First-principles data

At the r²SCAN+D3(BJ) level, silicon tetrafluoride (SiF4) (C2/c, No. 15) shows a conduction-band effective mass of 0.63 m0.
According to HSE03, LiSeAsS (Cm, No. 8) has a calculated Eg of 0.86 eV.
At the r2SCAN level, MgAgInTe3 (Cm, No. 8) (remark: doubtful) shows a directionally averaged hole effective mass (harmonic mean) of 0.628 m0.
According to PBEsol, PbSn2S3 (P-3m1, No. 164) has a cell volume per atom of 24.4 Å³ per atom.
According to r2SCAN, SnSeO (P3_1, No. 144) ((0001) biaxial strain, ε = -1%) has a calculated Eg of 1.51 eV.
At the PBEsol level, WRu2Co (Pmm2) shows a density of states N(E) averaged over approximately EF ± 0.2 eV of 0.820 states/eV per atom.
At the rev-vdW-DF2 level, Bi7SbSe12 (Pm, No. 6) (lattice fixed to that of Bi7SbS12) (remark: doubtful) shows a directionally averaged hole effective mass (harmonic mean) of 0.364 m0.
At the HSE06 level, Ba2ZnMoO6 (Fm-3m) shows a strong optical absorption onset E_onset at 10 μm⁻¹ of 4.173 eV, a reflectance at 589 nm of 14.58 %, a n at 589 nm of 2.235, an extinction coefficient κ (λ = 589 nm) of 0.000, a n at 193 nm of 1.325 and an extinction coefficient κ (λ = 193 nm) of 0.605.